According to WC, Y<sub>2</sub>ZrC<sub>3</sub> (P-3m1) (constrained to the Y<sub>2</sub>ZrN<sub>3</sub> lattice) has a density of states within about 0.2 eV of the Fermi level of 0.567 states/eV per atom.
At the DFT-LDA level, HfZrGeSe<sub>6</sub> (P3m1) shows a density of states within about 0.2 eV of the Fermi level of 0.374 states/eV per atom.
According to r²SCAN+rVV10, WAl<sub>8</sub> (I4/mmm) ((001)-plane biaxial strain: +2%, cell clamped out of plane) has a density of states within about 0.2 eV of the Fermi level of 0.461 states/eV per atom, an energy relative to the unstrained cell of 9.491 meV/atom and a mean in-plane stress, positive in tension of 4.663 GPa.
According to vdW-DF-cx, ZrNbSi<sub>2</sub>Bi<sub>2</sub> (P4mm) (-2.4% strain applied along the [001] axis) (remark: doubtful) has a density of states within about 0.2 eV of the Fermi level of 0.329 states/eV per atom.
According to LAK, CaAuBi (P63mc) has a density of states within about 0.2 eV of the Fermi level of 0.186 states/eV per atom.
According to r2SCAN meta-GGA, Sn<sub>6</sub>Si<sub>3</sub>C (R3m) has a density of states within about 0.2 eV of the Fermi level of 0.123 states/eV per atom.
According to HSE06 hybrid DFT, copper germanium telluride (Imm2) (pressure: 2 GPa) has a density of states within about 0.2 eV of the Fermi level of 0.059 states/eV per atom.
At the DFT-LDA level, tantalum disulfide (R-3m) (-3% strain applied along the [11-20] axis) shows a density of states within about 0.2 eV of the Fermi level of 0.456 states/eV per atom, a mean Fermi velocity of 5.654 10⁵ m/s, an energy relative to the unstrained cell of 9.927 meV/atom and a uniaxial stress, positive in tension of -5.670 GPa.
At the TPSS level, MnIrCoGe (F-43m) shows a density of states within about 0.2 eV of the Fermi level of 0.267 states/eV per atom, a mean Fermi velocity of 5.780 10⁵ m/s, a spin polarisation near the Fermi level of 97.95 % and a largest spin moment on one atom of 3.284 μB.
According to SCAN, LaIrPdSb<sub>2</sub> (P4/nmm) has a density of states within about 0.2 eV of the Fermi level of 0.402 states/eV per atom.
According to vdW-DF-cx, PdNi<sub>2</sub>InSb (P3m1) has a density of states within about 0.2 eV of the Fermi level of 0.559 states/eV per atom.
At the r2SCAN meta-GGA level, Ta<sub>4</sub>C<sub>3</sub>P (R-3m) shows a density of states within about 0.2 eV of the Fermi level of 0.357 states/eV per atom, a shear modulus (Hill average) of 146.7 GPa, a Young's modulus (Hill average) of 375.3 GPa, an elastic constant C11 of 498.5 GPa, an elastic constant C12 of 142.1 GPa and an elastic constant C13 of 202.0 GPa.
At the HSE06 hybrid DFT level, Pb2ZnSnTe4 (R3m) shows a density of states within about 0.2 eV of the Fermi level of 0.050 states/eV per atom.
At the r2SCAN meta-GGA level, Mg<sub>3</sub>Y<sub>2</sub>CuAu (Amm2) shows a density of states within about 0.2 eV of the Fermi level of 0.581 states/eV per atom.
At the r²SCAN+SOC level, tetragonal CeAu2Ga2 (I4/mmm, #139) (remark: doubtful) shows a density of states within about 0.2 eV of the Fermi level of 1.341 states/eV per atom and a largest spin moment on one atom of 0.887 μB.
At the DFT (PBEsol) level, Hf<sub>4</sub>Si<sub>2</sub>CP (P-3m1) shows a density of states within about 0.2 eV of the Fermi level of 0.437 states/eV per atom, a shear modulus (Hill average) of 71.44 GPa, a Young's modulus (Hill average) of 186.0 GPa, an elastic constant C11 of 208.3 GPa, an elastic constant C12 of 111.8 GPa and an elastic constant C13 of 134.6 GPa.
At the DFT (PBEsol) level, V<sub>7</sub>Cu (I4/mmm) shows a density of states within about 0.2 eV of the Fermi level of 1.179 states/eV per atom, a shear modulus (Hill average) of 53.32 GPa, a Young's modulus (Hill average) of 146.6 GPa, an elastic constant C11 of 274.4 GPa, an elastic constant C12 of 156.8 GPa and an elastic constant C13 of 154.3 GPa.
At the DFT (PBEsol) level, Cd<sub>6</sub>Si<sub>2</sub>NF (Fm-3m) (constrained to the Ca<sub>6</sub>Si<sub>2</sub>NF lattice) shows a density of states within about 0.2 eV of the Fermi level of 0.437 states/eV per atom.
At the rev-vdW-DF2 level, TiCo (Pm-3m) (+2% (110) biaxial strain) shows a density of states within about 0.2 eV of the Fermi level of 1.220 states/eV per atom, a mean Fermi velocity of 3.129 10⁵ m/s, a spin polarisation near the Fermi level of 7.68 % and a largest spin moment on one atom of 0.666 μB.
At the HSE12s level, Hf<sub>2</sub>TiN (Cmmm) (constrained to the Hf<sub>2</sub>ZrN lattice) shows a density of states within about 0.2 eV of the Fermi level of 0.440 states/eV per atom and a mean Fermi velocity of 4.014 10⁵ m/s.
At the HSE06 hybrid DFT level, NpAl<sub>3</sub> (Pm-3m) (+1.5% strain applied along the [110] axis) (remark: not the ground state) shows a density of states within about 0.2 eV of the Fermi level of 0.353 states/eV per atom, a spin polarisation near the Fermi level of -13.32 %, a largest spin moment on one atom of 3.624 μB, an energy relative to the unstrained cell of -113.5 meV/atom and a uniaxial stress, positive in tension of 0.166 GPa. Experiment gives unstrained NpAl3 (AuCu3 type, Pm-3m) an ordered moment of 1.2 μB (for Np, neutron diffraction or Mössbauer).
According to MS-PBEl, Nb<sub>3</sub>W<sub>5</sub> (Im-3m) has a density of states within about 0.2 eV of the Fermi level of 0.462 states/eV per atom.
At the r2SCAN meta-GGA level, PuIr2Si2 (P4/nmm) (+2.25% uniaxial strain along [110]) (remark: not the ground state) shows a density of states within about 0.2 eV of the Fermi level of 0.738 states/eV per atom, a spin polarisation near the Fermi level of 35.71 %, a largest spin moment on one atom of 4.836 μB, an energy relative to the unstrained cell of 5.000 meV/atom and a uniaxial stress, positive in tension of 3.985 GPa.
At the r2SCAN meta-GGA level, Co<sub>4</sub>Ni<sub>5</sub>Pt (Amm2) shows a density of states within about 0.2 eV of the Fermi level of 0.787 states/eV per atom, a spin polarisation near the Fermi level of -63.38 % and a largest spin moment on one atom of 2.018 μB.